Simulation summary

rhombohedral YBiO3 (R3c) by DFT-r2SCAN => density 7.23 g/cm³, energy above competing phases 65 meV/atom, cohesive energy 5.52 eV/atom
distorted perovskite strontium hafnium sulfide by r²SCAN+rVV10 => net magnetic moment 0.0 μB per atom
cubic PtN2 (platinum dinitride) (Pa-3) by r²SCAN+rVV10 => formation energy 0.3 eV per atom
spinel LiV2O4 by DFT-r2SCAN => net magnetic moment 0.4 μB per atom